Simulation summary

We ran PBEsol on EuLaO₈P₂ (I-4m2, tetragonal) (under biaxial strain of +2% in the (110) plane, other dimensions fixed) and found that its electronic DOS in a window of about ±0.4 eV centered on the Fermi energy is 0.750 states/eV per atom, its spin polarisation near the Fermi level is 88.72 %, its highest spin magnetic moment among all atomic sites is 6.059 Bohr magnetons, its E_strain is 8.435 meV atom⁻¹ and its half-trace of the in-plane stress tensor (compression negative) is 5.427 GPa.